With r²SCAN, we obtain for Mg2Mn12P7 (space group P-6) an average Mg Bader charge of 1.67 e, an average Mn Bader charge of 0.55 e and an average P Bader charge of -1.42 e.
Calculations on Ti2RuPd (space group P4/mmm) with r²SCAN yield an electric field gradient (EFG) Vzz at titanium nuclei of 1.25 ×10²¹ V/m², a η of the EFG at Ti of 0.61, a magnitude of the Ti quadrupole coupling constant of 7.45 MHz, a highest pure quadrupole resonance frequency of titanium of 1.53 MHz, an electric field gradient (EFG) Vzz at ruthenium nuclei of -3.68 ×10²¹ V/m² and a η of the EFG at Ru of 0.00.
With r²SCAN, we obtain for NdTmS3 (space group P21/m) an elastic constant C11 of 136 GPa, an elastic constant C12 of 51.8 GPa, an elastic constant C13 of 56.2 GPa, an elastic constant C22 of 158 GPa, an elastic constant C23 of 54.9 GPa and an elastic constant C33 of 136 GPa.
With r²SCAN, we obtain for Gd2HgO4 (space group C2/m) a VB1–VB2 splitting in the spin channel of the VBM of 0.00 eV.
With r2SCAN+rVV10, we obtain for CuMnTe2 (space group P-4m2) a V/N of 27.2 Å³/atom.
With r²SCAN, we obtain for Hf2Fe3Ga4 (space group Fmmm) a shortest Fe–Fe distance of 2.50 Å, a shortest Ga–Ga distance of 2.50 Å and a minimum Hf–Ga interatomic distance of 2.93 Å.
Calculations on La2MgRhO6 (space group P21/c) with r²SCAN yield an electric field gradient (EFG) Vzz at lanthanum nuclei of -10.5 ×10²¹ V/m², a η of the EFG at La of 0.62, a magnitude of the La quadrupole coupling constant of 52.3 MHz, a highest pure quadrupole resonance frequency of lanthanum of 10.7 MHz, an electric field gradient (EFG) Vzz at magnesium nuclei of 0.43 ×10²¹ V/m² and a η of the EFG at Mg of 0.81.
Calculations on C5H9NO2 (space group P212121) with r2SCAN+rVV10 shifted to the HSE06 gap yield a real part of the refractive index for E ∥ a at 589 nm of 1.61, a n (E ∥ b, λ = 589 nm) of 1.66 and a n (E ∥ c, λ = 589 nm) of 1.58.
Calculations on Ge(BF4)2 (space group C2) with r2SCAN+rVV10 yield a rate of change of the band gap with pressure of -47.5 meV/GPa, a calculated band gap volume deformation potential of 1.23 eV, a calculated derivative of the smallest direct gap with respect to ln V of 0.54 eV and a bulk modulus (K) of 25.9 GPa.
With r²SCAN, we obtain for Sc2HfNb3N6 (space group C2/m) a real part of the dielectric constant at a wavelength of 633 nm of -12 and an ε″(633 nm) of 22.
With r²SCAN, we obtain for V3Mo2Rh (space group P4/mmm) an average QTAIM atomic volume of V of 10.4 Å³, an average QTAIM atomic volume of Mo of 17.3 Å³ and an average QTAIM atomic volume of Rh of 18.7 Å³.
With r²SCAN, we obtain for Au5CdAl2 (space group Immm) a minimum Au–Al interatomic distance of 2.55 Å and a minimum Au–Cd interatomic distance of 2.83 Å.